First-principles data

Crystal, Space group, System, Theory, Remark, Result
Hf-Ti-Mo-Co compound HfTiMoCo, F-43m, "(110)-oriented surface, 6.6 Å film", DFT (r2SCAN), -, surface energy 2.47 J/m2
Ba3Cu4Sb4 (barium copper antimonide), P-1, -, DFT (r2SCAN), -, density of states within about 0.4 eV of the Fermi level 0.221 states/eV per atom
Ba2Cu4Zn5, C2/m, "(100) surface, 10.2 Å film", DFT (r2SCAN), -, work function 2.46 eV
Cd8SeSTe6, Pm, -, hybrid DFT (HSE06), -, theoretical band gap 1.20 eV
InGeO3(10-10) surface, P-31m, 18.5 Å film, r²SCAN-L, doubtful: it includes the strain energy of another functional's geometry, surface energy 1.08 J/m2
CuMoO4-III(001) surface, P-1, 11.6 Å film, hybrid DFT (HSE06), not the ground state; doubtful: two programs disagree under PBEsol, largest spin moment on one atom 0.779 μB
Rb4NiO4 (rubidium nickel oxide), C2/m, "neutral rubidium vacancy (4-fold site), 36-atom cell", hybrid DFT (HSE06), -, density of states within about 0.4 eV of the Fermi level 0.143 states/eV per atom; spin polarisation near the Fermi level -74.89 %; net spin moment of the cell 9 μB; largest spin moment on one atom 1.124 μB
Ag2Al2S3Te, C2, -, DFT-PBEsol, doubtful, hole mass (harmonic mean over directions) 0.426 m_e
MnCoNiSe3, P21/m, "sheet, 1 layer", rVV10, doubtful, cleavage energy 0.49 J/m2
Pb7Se3Te4, Cm, -, DFT (LDA), -, theoretical widest gap near the Fermi level 0.492 eV; theoretical gap between filled and empty levels 0.492 eV
gamma-Ni2SiO4, -, "tin-on-nickel substitution, 1 in 8", DFT (LDA), "doubtful: the moment doesn't fit the electron count, so bands are partly filled on this k-mesh", net spin moment of the cell 13.37 μB; largest spin moment on one atom 1.514 μB
Ag6InSn, P-6m2, "neutral Sn interstitial, 24-atom cell, from the pure elements", DFT (r2SCAN), doubtful, defect formation energy 2.95 eV
RbVBr3, -, "(10-10) film, about 13 Å thick, with Cs for the outermost Rb", PBEsol+DMFT, -, largest lasting moment of a d shell in the paramagnet 2.954 μB; largest instantaneous moment of a d shell 3.046 μB
CdSn7O8 (cadmium tin oxide), Pmm2, -, DFT (LDA), -, volume 16.7 Å³/atom
Ca2CdSb2, Pnma, -, BEEF-vdW, -, theoretical band gap 0.48 eV
TmS, Fm-3m, -, DFT-PBEsol, -, volume 20.3 Å³/atom
MgCd4Se2Te3, Cm, "neutral cadmium vacancy (next to 3 Se and 1 Te), 30-atom cell, from the pure elements", DFT-PBEsol, doubtful, defect formation energy 3.18 eV
Fe-Ni-Al compound Fe2NiAl3, P4/mmm, "lead-on-aluminum substitution (next to 6 Al and 8 Fe), 1 in 12", AM05, -, density of states within about 0.4 eV of the Fermi level 0.864 states/eV per atom; spin polarisation near the Fermi level -18.88 %; largest spin moment on one atom 0.234 μB
CaZn2TeO6, R3, "Cu substituting for Zn (site 1 of 2), 1 in 8", LDA+U, -, net spin moment of the cell 1 μB; largest spin moment on one atom 0.684 μB
SrPt2SnAs (strontium platinum tin arsenide), P21/m, -, hybrid DFT (HSE06), -, theoretical band gap 0.00 eV
ordered Ga0.4Al0.6Sb, I-4m2, "neutral antimony vacancy (next to 4 Ga), 30-atom cell, from the pure elements", r²SCAN+D3(BJ)-ATM, doubtful: it includes the strain energy of another functional's geometry, defect formation energy 3.49 eV
Ti-Mn-Pd-Zn compound TiMnPd6Zn8, I4/mmm, -, DFT (r2SCAN), doubtful, energy of formation -0.47 eV/atom
Fe-Pt-Ni compound Fe4Pt5Ni4, I4/m, -, EAM (force field), -, volume 12.2 Å³/atom
Fe6Ge2P, P-62m, -, DFT (r2SCAN), -, net moment 1.41 μB/atom